Simulation summary

According to r²SCAN, the (110) surface of LaCuO3 in Im-3 (remark: may be polar) has a surface energy γ of 1.25 J m-2.

At the r²SCAN level, Cr₃MnFe₄Al₈Si₈(001) surface in #35 shows a surface energy γ of 1.63 J m-2.

At the r²SCAN level, LiYTe₂(0001) surface in #164 shows a surface energy γ of 0.33 J m-2.

At the r²SCAN level, Y₇Ga₁₆Bi(112̄2) surface in #191 shows a surface energy γ of 1.09 J m-2.

According to r2SCAN+rVV10, Ag₄PbMg₁₃In₂Te₂₀(101) surface in #82 (remark: may be polar) has a surface energy γ of 0.52 J m-2.

According to r²SCAN, the (111) surface of Ba3O(CO4) in I4/mcm has a surface energy γ of 0.61 J m-2.

According to r2SCAN+rVV10, the (150) surface of LiMg2CdAlS5 in C2 has a surface energy γ of 0.78 J m-2.

According to r2SCAN+rVV10, HfGe₈Si₃Se₂₄(1̄11) surface in #1 has a surface energy γ of 0.54 J m-2.

According to r2SCAN+rVV10, La₄Ir₉B₂(0001) surface in #164 has a surface energy γ of 2.09 J m-2.

At the r²SCAN level, CaFe2O4-type calcium gallate(001) surface shows a surface energy γ of 1.31 J m-2.

According to r²SCAN, the (11-1) surface of Ag23PbHgO4(PO4)7 in P1 (remark: may be polar) has a surface energy γ of 0.49 J m-2.

At the r²SCAN level, Rh₅Cu₃Ga₁₁(112̄3) surface in #160 shows a surface energy γ of 1.31 J m-2.

At the r²SCAN level, Pt₄InGe₃(110) surface in #36 shows a surface energy γ of 1.12 J m-2.

According to r²SCAN, LiThCu₄(111) surface in #216 has a surface energy γ of 1.28 J m-2.

According to r²SCAN, the (012) surface of BeAl2SiO6 in Pmna has a surface energy γ of 1.58 J m-2.

According to r²SCAN, the (10-17) surface of LuHf2Os6 in R-3m has a surface energy γ of 2.81 J m-2.

At the r²SCAN level, Mg₅RhPd₅Bi(001) surface in #47 shows a surface energy γ of 0.47 J m-2.

At the r²SCAN level, the (0001) surface of Ge3Te2O12 in P-6 shows a surface energy γ of 0.82 J m-2.

According to r²SCAN, NaY₃GeS₃(310) surface in #214 has a surface energy γ of 0.77 J m-2.

According to r²SCAN, Sc₃₁GaSe₃₂S₁₆(131) surface in #12 has a surface energy γ of 0.51 J m-2.

According to r²SCAN, the (20-1) surface of Mg5TeSe3S in P21 has a surface energy γ of 0.48 J m-2.

According to r²SCAN, Pt₂CuSi(201) surface in #62 has a surface energy γ of 1.29 J m-2.

At the r²SCAN level, Sm₂BeGa₂O₇(111) surface in #113 (remark: may be polar) shows a surface energy γ of 1.39 J m-2.

At the r²SCAN level, ordered Mg₀.₅Cd₀.₅S(022̄1) surface in #155 shows a surface energy γ of 0.36 J m-2.

At the r2SCAN+rVV10 level, actinium triiodide(201) surface in #11 shows a surface energy γ of 0.11 J m-2.

At the r²SCAN level, TaNb₂Re₃(112̄0) surface in #164 shows a surface energy γ of 3.25 J m-2.

According to r2SCAN+U, Na₂FeAlO₄(230) surface in #7 (remark: may be polar) has a surface energy γ of 1.29 J m-2.

According to DFT-LDA, YThBeAl₂Si₃(011̄3) surface in #156 has a surface energy γ of 1.26 J m-2.

According to r²SCAN, Sr₂MgHfO₅(100) surface in #46 has a surface energy γ of 1.04 J m-2.

At the r²SCAN level, the (10-14) surface of CaUSb2 in R-3m shows a surface energy γ of 0.55 J m-2.

At the r²SCAN level, NaCa₄Ag₂Te₆(011̄4) surface in #164 shows a surface energy γ of 0.36 J m-2.

At the r²SCAN level, Zr₃Re₅Os(112̄0) surface in #148 shows a surface energy γ of 2.87 J m-2.